{"formula": "Ge1 Si2", "sg": "Amm2", "case": "neutral germanium vacancy defect (next to 1 Ge and 3 Si), 36-atom cell, Ge-rich", "xc": "PBEsol", "defect formation energy [eV]": 3.5}
{"formula": "Ni2 Pu1 Si2", "sg": "I4/mmm", "case": "neutral plutonium on the nickel site, 40-atom cell, from the pure elements", "xc": "MACE-MPA-0 (machine-learned potential)", "defect formation energy [eV]": 2.5}